DFT results

We ran rev-vdW-DF2//r2SCAN+rVV10 on the reaction Si-H* + Si2Cl6 → Si-Si(SiCl3)Cl2* + HCl (ligand exchange on a hydrogen-ended surface; SiCl3 = trichlorosilyl) on silicon (111) surface with one Si–H bond per top-layer atom (1.15 nm² cell) (remark: not checked against measurements) and found that its activation energy from the adsorbed state is 2.20 eV, its relative energy of the TS (separated reactants = 0) is 1.83 eV, its backward activation energy from the adsorbed product complex is 1.66 eV and its effective barrier with desorption included (largest climb from any state to a later one along the reaction path) is 2.20 eV.

We ran HSE06-D3(BJ)//r2SCAN+rVV10 on the reaction SiH2Cl* → SiH2* + Cl* (decomposition of an adsorbed fragment; the group's Cl moves to a surface Ge atom that is three or more bonds from its site, and its Si atom bonds to a surface Ge atom that is two bonds from its site) at the two atoms of one dimer (Ge-SiH2Cl and Ge-Cl) on otherwise clean Ge(001)-2×1 (2.56 nm² cell) (remark: r2SCAN+rVV10 missed its lab check on barriers; a higher saddle may lie on the way; a state with two lone dangling bonds may have a lower, spin-polarized form; other bonds change too) and found that its activation energy is 1.53 eV and its backward reaction barrier is 0.92 eV.